SC16 gallium monoarsenide, +3% uniaxial strain along [001], other dimensions held / HSE06 hybrid DFT / calculated band gap: 0.00 eV; vs measured: unstrained GaAs (phase not stated): band gap = 1.42 eV (298 K, direct, high purity)
ordered In$_{0.5}$Ga$_{0.5}$N (No. 156) / r2SCAN meta-GGA / a-axis lattice constant: 3.365 Å / c-axis length: 5.510 Å / density ρ: 6.532 g/cm3 / avg. NN distance r$_{NN}$: 1.998 Å / smallest first-neighbour distance of gallium: 1.927 Å / distance from Ga to its farthest first-shell neighbor: 2.030 Å
lanthanum osmium silicide LaOsSi$_{3}$ (No. 107), on the lattice of LaFeSi3 / WC / N(E) within ~0.2 eV of E$_{F}$: 0.355 states/eV per atom
Ga4PAsSb2 (Pmm2) / rSCAN (remark: doubtful: it includes the strain energy of another functional's geometry) / formation enthalpy: -0.30 eV/atom
HfZrZnIn (P4mm), on the lattice of HfTiZnIn / r2SCAN meta-GGA / minimum optical phonon frequency ω$_{min}$ at the Γ point (imaginary modes negative): 102.4 cm^-1
Ni$_{4}$ScSr$_{2}$YZn$_{2}$ (No. 21) / HSE06 hybrid DFT (remark: without LO-TO splitting) / ω$_{max}$(Γ): 212 cm^-1
Sc$_{3}$ZnAl$_{2}$ intermetallic (No. 123), +1.5% biaxial strain in the (110) plane / DFT (PBEsol) / average volume per atom: 19.0 Å³ per atom
BiSbSe$_{3}$ (No. 31) / rVV10 / average volume per atom: 29.3 Å³ per atom
CdZn3S3Te (P3m1), at 0.5 GPa / HSE06 hybrid DFT / calculated minimum direct band gap: 1.139 eV
LaSc$_2$NC$_2$ (P$\bar{3}$m1), using the LaSc$_2$NO$_2$ cell parameters / DFT (PBEsol) / N(E) within ~0.2 eV of E$_{F}$: 0.882 states/eV per atom
Y2MnNi3Ge4 (C222) / DFT (PBEsol) / aggregate compressional wave velocity V$_{P}$: 5.496 km/s / isotropic aggregate V$_{S}$: 3.004 km/s / θ$_{D}$^el: 398.9 K
platinum(IV) selenide (No. 227), on the lattice of PtS2 / r2SCAN meta-GGA / avg. NN distance r$_{NN}$: 2.477 Å / average Se-site bond length (3 nearest neighbors): 2.477 Å